Simulation summary

Q: What does r²SCAN ΔSCF on r²SCAN+rVV10 geometries give for a C atom (bonded to 3 H and N; one of 2 alike) of intact adsorbed HNMe2 on F-terminated amorphous SiO2 (4.1 F nm⁻²) (adsorbed at a surface density of 0.69 × 10¹⁴ per cm²) (remark: its lab check passed, but had no case like this; one small patch, and a learned potential made the glass; the surface is metastable, as it has a lower form)?
A: The C 1s core-level binding energy (CLBE, from the surface's pre-adsorption vacuum level, aligned to one measured peak) is 292.33 eV.